Formula; Space group; Case; Theory; Result
Zr8Cu15; P21, no. 4; nonmagnetic calculation; r2SCAN meta-GGA; mean atomic volume 15.5 Å³/atom
YBiSnO6; P42nm, no. 102; -; r²SCAN+rVV10; magnetization M 0.00 μB per atom
ThMn4Al8; I4/mmm; -; r²SCAN with spin-orbit coupling, self-consistent; "MCA constant K from self-consistent r2SCAN calculations -2.83 MJ/m³; MAE per magnetic atom (r2SCAN, self-consistent) -0.919 meV"
IrAsS3; Pnma; -; r²SCAN+rVV10; "crystal density 5.65 g/cm^3; E_compound − E_competing phases 27 meV/atom; atomisation energy per atom 4.38 eV atom⁻¹"
Ca2NiWO6; P21/c, no. 14; -; r²SCAN+U; "shear modulus 79 GPa; elastic modulus 204 GPa"
Ti2Co3IrIn2; Pn-3m, no. 224; -; GGA-PBEsol; "maximum local moment m_max 0.78 μ_B; μ_0M_s 0.21 T; abs((N_↑ − N_↓)/(N_↑ + N_↓)) at E_F 88 %; min(E_non-FM) − E_FM 6 meV per magnetic atom"
Cs4Cu3AuTe14Se2; P1; -; DD-r²SCANH with spin-orbit coupling; DD-r2SCANH minimum direct gap minus fundamental gap 0.03 eV
MnFeCo2Al4; Imm2, no. 44; -; r2SCAN meta-GGA; formation enthalpy -0.37 eV atom⁻¹
MgHgZn2Te4; I-4; -; r²SCAN+rVV10; "crystal density 5.81 g/cm^3; E_compound − E_competing phases 11 meV/atom; atomisation energy per atom 2.55 eV atom⁻¹"
Mn2Ni2GaAs; P21/m; (100) surface; r2SCAN meta-GGA; E_vac − E_F 3.91 eV
BiVO4; P21/c, no. 14; -; r2SCAN meta-GGA; "shear modulus 20 GPa; elastic modulus 49 GPa"
AuSb4P5; P21, no. 4; -; r²SCAN+rVV10; calculated VBM–CBM gap 0.00 eV